Task: estimate the r²SCAN on r²SCAN+rVV10 geometries result for intact adsorbed SiF2 on (101) surface of α-cristobalite SiO2 with a single-silanol density of 4.9 nm⁻² (surface concentration Γ = 0.61 nm⁻²) (remark: at best metastable, as a reacted form is lower).
Answer: change in the vacuum energy level from the adsorbate-free to the adsorbate-covered surface 0.18 eV

Q: What does r²SCAN on r²SCAN+rVV10 geometries give for intact adsorbed MeSH on amorphous Al2O3 with 7.2 OH per nm² (coverage 0.90 per nm²) (remark: one small patch, and a learned potential made the glass; the surface is metastable, as it has a lower form)?
A: The change in the vacuum energy level from the adsorbate-free to the adsorbate-covered surface is -0.47 eV.